DFT results

Task: estimate the DFT-LDA result for Nb₄BC₇ (P6̄m2) (remark: doubtful: it includes the strain energy of another functional's geometry).
Answer: ΔE_mix vs. P63/mmc NbB₂ and P63/mmc NbC₂ -67.11 meV/atom